DFT results

Ru<sub>3</sub>Cu (Pmm2) by DFT-r2SCAN → ΔE<sub>f</sub> 0.2 eV atom⁻¹
Sr<sub>2</sub>PbZrO<sub>6</sub> (Fm-3m), at 2.5 GPa by HSE06@PBE → calculated direct gap E<sub>g</sub>,dir 4.668 eV
TaMoCo<sub>6</sub> (P4/mmm), +4.5% biaxial strain in the (001) plane, other dimensions held by DFT-PBE (remark: doubtful) → magnetic moment 0.3 μB/atom
Ta<sub>3</sub>NbP<sub>4</sub> (Pmmm) by DFT-PBEsol → V/N 16 A^3/atom
TiSi<sub>2</sub>NbC<sub>4</sub> (P3m1), -0.8% biaxial strain in the (0001) plane by PET-OMAD-S (machine-learned potential) → V/N 12 A^3/atom
Ge<sub>3</sub>Si<sub>2</sub>C<sub>3</sub> (Pm), +1.6% biaxial strain in the (100) plane by DFT-PBEsol → V/N 14 A^3/atom
NbSiC2 (P63mc) by SevenNet-l3i5 (machine-learned potential) → lowest zone-centre optic mode frequency (negative when imaginary) 64.47 cm-1
MoHf<sub>2</sub>C<sub>3</sub> (P6<sub>3</sub>mc), +3% uniaxial strain along [11-20] by DFT-PBEsol → mean strain normal to the load axis -1.484 %